r2SCAN meta-GGA predicts that a neutral O vacancy in TiSi2O6 [C2/c] has a net moment change per monovacancy (ΔM_vac) of 0.00 Bohr magnetons. r2SCAN+rVV10 predicts that a neutral vacancy on the Ag sublattice in Ag2CdSnTe4 [I-42m, #121] has a net moment change per monovacancy (ΔM_vac) of 0.00 Bohr magnetons. HSE06 hybrid DFT gives a neutral vacancy on the S sublattice in CuInS4Si [I-4, #82] a net moment change per monovacancy (ΔM_vac) of 0.00 Bohr magnetons. r2SCAN+rVV10 gives a neutral S vacancy in NdPS [Pnma] (remark: 4f moments left out) a net moment change per monovacancy (ΔM_vac) of 0.00 Bohr magnetons. r2SCAN+rVV10 gives a neutral vacancy on the Se sublattice in GeMg2Se4 [I-42m, #121] a net moment change per monovacancy (ΔM_vac) of 0.00 Bohr magnetons. r2SCAN meta-GGA gives a neutral vacancy on the O sublattice in NaO6ScSi2 pyroxene a net moment change per monovacancy (ΔM_vac) of 0.00 Bohr magnetons. r2SCAN+rVV10 gives a neutral vacancy on the Zn sublattice in chalcopyrite As2SiZn a net moment change per monovacancy (ΔM_vac) of 0.00 Bohr magnetons. r2SCAN+rVV10 predicts that a neutral vacancy on the Se sublattice in ordered Mg0.5Cd0.5Te0.75Se0.25 [C2, #5] has a net moment change per monovacancy (ΔM_vac) of 0.00 Bohr magnetons.